hybrid DFT (HSE06) predicts that a (100) film of SrB2C2 (about 8 Å thick ({110} on the underlying tetragonal axes), with Ga for the outermost B) has a calculated bandgap energy of 0.00 eV.